First-principles data

1. CdGa2SnAs4 (space group I-42m): r2SCAN density 5.468 g/cm³, mean distance to the nearest neighbour 2.516 Å, lattice constant a 5.877 Å, lattice constant c 11.78 Å, mean distance from Ga to its 4 nearest neighbours 2.484 Å
2. Ti2HfCN2 (space group No. 44): r2SCAN density 8.277 g/cm³, mean distance to the nearest neighbour 2.146 Å, lattice constant a 3.101 Å, lattice constant b 4.358 Å, lattice constant c 9.329 Å, mean distance from the Hf site to its 6 nearest neighbours 2.215 Å
3. RhNi2Co3 (space group No. 123): r2SCAN density 9.636 g/cm³, mean distance to the nearest neighbour 2.490 Å, lattice constant a 2.531 Å, lattice constant c 10.68 Å, mean distance from the Rh site to its 12 nearest neighbours 2.579 Å
4. silver tetracyanoborate (AgBC4N4) (space group No. 215), uniaxially strained by -2% along [001]: r2SCAN density 1.955 g/cm³, mean distance to the nearest neighbour 1.303 Å, shortest distance from C to its first shell of neighbours 1.150 Å, longest distance from C to its first shell of neighbours 1.150 Å, mean transverse strain 0.954 % [measured: unstrained AgBC4N4 (cubic, P-43m): density 1.964 g/cm³ (X-ray density)]
5. Nb3Co2Cu (space group No. 164): r2SCAN density 8.966 g/cm³, mean distance to the nearest neighbour 2.551 Å, lattice constant a 4.292 Å, lattice constant c 5.342 Å, mean distance from the Nb site to its first shell of neighbours 2.836 Å
6. NiSn4 (space group Fmmm): PBEsol density 7.629 g/cm³, mean distance to the nearest neighbour 2.685 Å, lattice constant a 6.135 Å, lattice constant b 6.209 Å, lattice constant c 12.19 Å, mean distance from the Ni site to its 8 nearest neighbours 2.685 Å
7. Ca2ZnPAs (space group No. 36): r2SCAN density 3.650 g/cm³, mean distance to the nearest neighbour 2.637 Å, lattice constant a 4.108 Å, lattice constant b 15.56 Å, lattice constant c 7.159 Å, mean distance from Zn to its 4 nearest neighbours 2.544 Å
8. SrMgAu2In2 (space group P-3m1): r2SCAN density 8.376 g/cm³, mean distance to the nearest neighbour 2.917 Å, lattice constant a 4.711 Å, lattice constant c 7.588 Å, mean distance from the In site to its 7 nearest neighbours 2.933 Å